Calculated properties

r2SCAN meta-GGA run on Cd2Zn2STe3 (space group Pmm2) finished: volume = 29 Å³ per atom
DFT-LDA run on ordered Mg0.25Cd0.5Hg0.25Se0.25Te0.75 (space group Cm) finished: volume = 32 Å³ per atom
HISS run on K2CrH5 (space group P4/mmm) (remark: not the ground state) finished: volume = 16 Å³ per atom
MACE-MPA-0 (machine-learned potential) run on ScHf3N4 (space group Pm-3m) finished: volume = 12 Å³ per atom